DFT results

Crystal; Space group; Case; Theory; Remark; Result
Co2Cu; P2/m; (001) surface, 18.5 Å film; GGA-PBE; -; "average nearest-neighbour interatomic distance 2.452 Å; film thickness t from the outermost nuclear positions 16.55 Å; minimum distance between any two atoms 2.377 Å"
IrNiGe2; P21/m; (010) surface, 5.4 Å film; GGA-PBEsol; -; "average nearest-neighbour interatomic distance 2.377 Å; film thickness t from the outermost nuclear positions 3.557 Å; minimum distance between any two atoms 2.334 Å"
Al1 Bi2 O6 Ti1 (11-20); No. 148; film 8.3 angstroms in thickness; GGA-PBEsol; -; "average nearest-neighbour interatomic distance 1.949 Å; film thickness t from the outermost nuclear positions 7.706 Å; minimum distance between any two atoms 1.738 Å"
Ga1 N2 Sc1 (11-20); No. 156; film 8.5 angstroms in thickness; GGA-PBE; -; "average nearest-neighbour interatomic distance 1.962 Å; film thickness t from the outermost nuclear positions 6.964 Å; minimum distance between any two atoms 1.872 Å"
C2 Nb1 Sc1 (11-20); No. 166; film 9.6 angstroms in thickness; GGA-PBE; -; "average nearest-neighbour interatomic distance 2.132 Å; film thickness t from the outermost nuclear positions 7.941 Å; minimum distance between any two atoms 2.043 Å"
wolframite-type MnMoO4 (0 0 1); -; film 5.0 angstroms in thickness; GGA-PBE; not the ground state; "average nearest-neighbour interatomic distance 1.813 Å; film thickness t from the outermost nuclear positions 4.288 Å; minimum distance between any two atoms 1.778 Å"
Ge2 Ni1 Pt1 (1 0 0); No. 31; film 3.7 angstroms in thickness; GGA-PBE; -; "average nearest-neighbour interatomic distance 2.492 Å; film thickness t from the outermost nuclear positions 2.806 Å; minimum distance between any two atoms 2.492 Å"
PbFI; P4/nmm; sheet, 1 layer; rev-vdW-DF2; -; "average nearest-neighbour interatomic distance 2.831 Å; thickness d from the bottommost to the topmost atom 6.212 Å; length of lattice vector a 4.178 Å"
As1 Ga1 In1 N1 (11-20); No. 156; film 7.5 angstroms in thickness; GGA-PBEsol; -; "average nearest-neighbour interatomic distance 2.073 Å; film thickness t from the outermost nuclear positions 6.788 Å; minimum distance between any two atoms 1.842 Å"
Ni1 Pt1 V1 (1 1 0); No. 44; film 4.3 angstroms in thickness; GGA-PBE; -; "average nearest-neighbour interatomic distance 2.427 Å; film thickness t from the outermost nuclear positions 2.176 Å; minimum distance between any two atoms 2.384 Å"
Ge2 Si2 Ti1 V1 (1 1 0); No. 22; film 6.2 angstroms in thickness; GGA-PBEsol; -; "average nearest-neighbour interatomic distance 2.428 Å; film thickness t from the outermost nuclear positions 5.816 Å; minimum distance between any two atoms 2.378 Å"
B20 CoSi (0 0 1); No. 198; film 4.4 angstroms in thickness; GGA-PBEsol; -; "average nearest-neighbour interatomic distance 2.274 Å; film thickness t from the outermost nuclear positions 2.847 Å; minimum distance between any two atoms 2.260 Å"